At the HSE06 level, an interstitial Cu atom (Cu_i) in α-quartz silicon(IV) oxide [P3_221, #154] (charge +2, spin 1/2, about C1 symmetry, nucleus: Si with 4 O at 1.57 to 1.69 Å, 2.76 Å from the atom with the most spin, the lower in isotropic coupling's size of 2 such) (remark: the isotropic part lacks core polarization) shows a weakest principal silicon-29 hyperfine coupling of 2.49 MHz, an intermediate-magnitude principal value of the ²⁹Si hyperfine tensor of 3.67 MHz and a largest-magnitude principal value of the ²⁹Si hyperfine tensor of 4.37 MHz.
At the HSE06 on r²SCAN+rVV10 geometries level, polar orthorhombic (Pca21) HfO2 with Si on 3.12% of the cation sites and uncompensated vacancies on 3.12% of the O sites (stress-free, one quasi-random Hf31SiO62 cell, lowest unconstrained path found for polarization reversal in 32 formula units) (remark: the saddle is unconfirmed) shows a calculated energy band gap (at the transition state) of 2.14 eV.
According to LAK on r²SCAN geometries, an In atom (bonded to 6 O at 2.06 to 2.61 Å) in amorphous InGaZnO_x (In/Ga/Zn molar ratio 2/1/1) (non-defective cell, melt-quench realization 3) (remark: such values missed their lab check, which had only other elements; a learned potential made the glass) has a ¹¹⁵In C_Q of 301 MHz.
According to ωB97M(2)//PBE0-D3(BJ), the gas-phase reaction SiCl3OCH3 → SiHCl3 + HCHO (remark: the same calculation in ωB97M-V missed its lab check on main-group barriers) has a transition-state enthalpy relative to reactants at 298 K, one step of 343.5 kJ mol⁻¹.
At the PBE0-D3(BJ) level, gaseous As(OiPr)3 shows a dipole moment of 1.70 D, an orbital energy of the HOMO of -7.35 eV, a calculated HOMO-LUMO energy gap of 7.13 eV, a vibrational zero-point energy of 775.7 kJ mol⁻¹, a standard molar entropy at 298 K of 565 J/(mol K) and a harmonic vibrational frequency of the most intense IR band of 1142 cm-1.
At the r²SCAN+rVV10 level, AlN with dual cation substitution by Zn (4.17%) and Si (4.17%) in the layered-hexagonal (h-BN-type) phase, layers held planar (cell and ions relaxed to zero stress, single Al44Zn2Si2N48 SQS cell) (remark: not checked against measurements) shows an a lattice parameter of 3.286 Å and a c-axis lattice constant of 4.155 Å.
According to PBEsol, the band of the Si-F stretch of F bonded to Si (8 modes per cell) on F-passivated Si(100)-2×1 surface made up of F–Si–Si–F dimers (simulation cell of 1.2 nm²) (remark: not checked against measurements; rough, from few k-points) has an infrared band strength per cell, summed over the two in-plane axes of 97 km/mol.
At the ωB97M-V/C-PCM//B3LYP-D4 with no outer waters and a literature proton hydration energy level, the aqueous equilibrium C10H14N2O8²⁻ ⇌ C10H13N2O8³⁻ + H⁺ (ligand, in any protonation state: ethylenediaminetetraacetate) (remark: the same calculation in ωB97M-V/SMD missed its lab check) shows an ionisation constant pKa at 25 °C of 13.5.